First-principles data

tetragonal Pd₄Cr [I4/m], (1 1 0)-oriented surface, slab thickness = 4.3 Å | MVS (remark: not the ground state) | net magnetization: 0.77 μ_B/atom